Computed values

monoclinic HfO2 in P21/c, Al_Hf–F_i center, charge -1, spin 1/2, about C1 symmetry, nucleus: O with 3 Hf at 2.06 to 2.13 Å, 2.49 Å from the atom with the most spin | PBEsol on HSE06 geometries (remark: this charge is never the stable one) | ¹⁷O A_iso: -4.63 MHz | anisotropic ¹⁷O hyperfine coupling constant b (A∥ = a + 2b): -8.37 MHz | net spin within the atom's Voronoi cell: 0.051 electrons
alpha-quartz SiO2 in P3221, As_Si–B_Si center, charge -1, spin 1/2, about C1 symmetry, nucleus: O with 1 B at 1.46 Å and 1 Si at 1.60 Å, 3.9 Å from the atom with the most spin | PBEsol on HSE06 geometries (remark: this charge is never the stable one) | ¹⁷O A_iso: -4.38 MHz | anisotropic ¹⁷O hyperfine coupling constant b (A∥ = a + 2b): -6.16 MHz | C_Q(¹⁷O): -5.38 MHz | net spin within the atom's Voronoi cell: 0.036 electrons
α-Al2O3, point defect Cu_i, charge +3, spin 1, about S6 symmetry, nucleus: O with 4 Al at 1.91 to 2.12 Å and 1 Cu at 1.92 Å, 1.92 Å from the atom with the most spin, mean of 6 alike | PBEsol on HSE06 geometries | ¹⁷O A_iso: -14.9 MHz | anisotropic ¹⁷O hyperfine coupling constant b (A∥ = a + 2b): -14.4 MHz | C_Q(¹⁷O): -3.38 MHz | net spin within the atom's Voronoi cell: 0.163 electrons